DFT (LDA) predicts that the point defect Pb(In) in InAl3P4 (indium aluminum phosphide) (space group Pc) (on 1 of 4 sublattice sites) has a calculated widest band gap in the vicinity of the Fermi level of 0.574 eV and a calculated E_gap (HOMO-LUMO) of 0.000 eV.
DFT (r2SCAN) predicts that Ag2CuSnTe4 (silver copper tin telluride) (space group I-42m) has a cell length a of 6.146 Å and a c of 13.08 Å.
SevenNet-0 (machine-learned potential) gives the point defect V(Pb)× (site 1 of 3) in PbSiO3 (space group P2/c) (60 atoms per supercell, pure elements as reference) a formation energy of 3.54 eV.
DFT (r2SCAN) predicts that Li substituting for Ga in wurtzite GaAs (space group P63mc) (1 in 18) has a cell length a of 3.983 Å, a c of 6.613 Å, a ⟨dNN⟩ (dopant site, 4-fold coordination) of 2.463 Å and a volume change per atom of -0.102 %.
DFT (LDA) gives the point defect P(O) (site 3 of 3) in MgSeO4 (space group Pnma) (on 1 of 32 sublattice sites) (remark: doubtful: it includes the strain energy of another functional's geometry) a ΔE_sub of 5.45 eV.
hybrid DFT (HSE06) predicts that a (100)-oriented MgTl2SiSe4 surface (space group I-42m) (4.0-Å-thick slab) has an electron affinity of 4.66 eV.
DFT (r2SCAN) predicts that Hf2FeIn (space group P4/mmm) has a calculated energy band gap of 0.00 eV.
DD-RSH-CAM gives Au substituting for Sn in ilmenite CdSnO3 (space group R-3) (1 in 8) (remark: doubtful) a calculated widest band gap in the vicinity of the Fermi level of 3.067 eV. Experiment gives undoped CdSnO3 (ilmenite, R-3) a band gap of 3.07 eV.
DFT (r2SCAN) gives a (010)-oriented Cd3ZnS3Te surface (space group Cm) (8.3-Å-thick slab) a surface energy per unit area of 0.26 J/m2.
HISS predicts that a (001)-oriented ScSbO4 surface (space group P21/c) (13.2-Å-thick slab) has an electron affinity of 3.84 eV.
DFT (LDA) gives the (001) surface of Ti2Ge (space group I4/mmm) (14.3 Å film) a N(E) within ~0.2 eV of EF of 1.212 states/eV per atom.
PET-OMat-S+D3(BJ) (machine-learned potential) predicts that Cu2ZnBr4 (copper zinc bromide) (space group P-42m) has an elastic stiffness coefficient c44 of 18.83 GPa, a Poisson's ratio νH in the Hill approximation of 0.336, a longitudinal acoustic velocity (polycrystalline average) of 3.049 km s⁻¹, a polycrystalline transverse sound velocity of 1.514 km s⁻¹ and a ΘD (elastic) of 174.5 K.